Computed values

ordered InSe₀.₅S₀.₅ [P2/m] by PET-OMAD-S (machine-learned potential) (remark: doubtful: it relaxed to a cell whose proportions differ from the given one's by over 8%) => E_f -0.5 eV per atom
Ag₂Ga₃ [P3̄m1] by MACE-MPA-0 (machine-learned potential) => E_f 0.0 eV per atom
InGa4AlNP5 [Cm] by rev-vdW-DF2 (remark: doubtful: it includes the strain energy of another functional's geometry) => E_f -0.4 eV per atom
TaCu₃Al₂ [P4/mmm] by DFT-r2SCAN => E_f -0.2 eV per atom
Na2RbPS4 [I-42m] by r2SCAN+SOC => E_f -1.1 eV per atom
Mg₆CdO₇ [Immm] by DFT-PBEsol => E_f -2.5 eV per atom
ordered Mg₀.₂Hg₀.₂Zn₀.₆Te [R3m] by PBEsol+D3 (remark: doubtful: it includes the strain energy of another functional's geometry) => E_f -0.3 eV per atom
AgGa3 [P4/mmm] by DFT-PBEsol => E_f 0.0 eV per atom
Pt5AgP [P4/mmm] by DFT (LDA) (remark: doubtful: it includes the strain energy of another functional's geometry) => E_f -0.2 eV per atom
SrMg₄SO₄ [C2/m] by DFT (LDA) (remark: doubtful: it includes the strain energy of another functional's geometry) => E_f -2.6 eV per atom
W₃Ta [Ama2] by DFT-PBEsol => E_f 0.0 eV per atom
Zr5NbN6 [P-6m2] by DFT-PBEsol => E_f -1.8 eV per atom